| Crystal | Space group | Functional | Strong optical absorption onset E_onset at 10 μm⁻¹ [eV] | R(589 nm) [%] | Refractive index n (λ = 589 nm) | Imaginary refractive index (589 nm) | Refractive index n (λ = 193 nm) | Imaginary refractive index (193 nm) | expt. |
|---|---|---|---|---|---|---|---|---|---|
| tetragonal MgSO4 | I-4 | SCAN | 8.544 | 3.148 | 1.431 | 0.000 | 1.547 | 0.000 | MgSO4 (rhombic): refractive index = 1.56 (at 589 nm) |
| tetragonal Li3PSe4 | I-42m | DFT (r2SCAN) | 3.141 | 17.88 | 2.466 | 0.000 | 2.420 | 0.693 | - |
| orthorhombic Zn2SnGeN4 | Pmn21 | hybrid DFT (HSE06) | 3.356 | 19.32 | 2.567 | 0.051 | 2.861 | 1.041 | - |
| monoclinic HfS2Cl2 | C2/m | rev-vdW-DF2 | 3.317 | 20.98 | 2.690 | 0.037 | 2.043 | 1.270 | - |
| Na2ZrTeO6 | R-3 | r²SCAN+rVV10 | 4.953 | 10.63 | 1.967 | 0.000 | 2.488 | 1.088 | - |
| SiC | P3m1 | DFT-PBEsol | 4.465 | 23.00 | 2.843 | 0.000 | 4.040 | 2.082 | SiC (6H, P63mc): refractive index = 2.655 |
| orthorhombic In3GaAl2P6 | C222 | hybrid DFT (HSE06) | 3.227 | 25.95 | 3.077 | 0.001 | 2.167 | 2.592 | - |
| trigonal HfZr2SiC4 | P3m1 | DFT-PBEsol | 1.196 | 39.45 | 3.689 | 1.544 | 1.804 | 2.312 | - |